At the r²SCAN on r²SCAN+rVV10 geometries level, a surface Ru atom (bonded to 9 Ru, and to N of the adsorbate; 1.1 Å below the adsorbate-free surface's top heavy atom) beside reacted SiH3(NEt2) (split into C4H11NSi (on O and Ru) and 2 × H (on Ru)) on (0001) face of ruthenium with 25% of its hcp hollows filled by oxygen in a 2×2 superstructure (adsorbed at an areal density of 0.99/nm²) (remark: other products may be lower) shows a Bader charge of Ru (ground state) of 0.14 e and a Bader charge of Ru (with the core hole, counting its charge) of -0.16 e.